First-principles data

Si(100)-(2×1), with one F on each dimer atom, N atom (bonded to 2 C and Zr, and to Si of the surface) of intact adsorbed ZrCp(NMe2)3, coverage 0.85 per nm² by PBEsol ΔSCF on r2SCAN+rVV10 geometries (remark: its lab check passed, but had no case like this; at best metastable, as a reacted form is lower) -> N 1s core-level binding energy (CLBE, from the surface's pre-adsorption vacuum level, aligned to one measured peak) 404.96 eV